formula, space group, system, functional, volume [Å³ per atom]
Cd₃ZnS₃Te, "P3m1, No. 156", -1% strain applied along the [112̄0] axis, DFT (r2SCAN), 26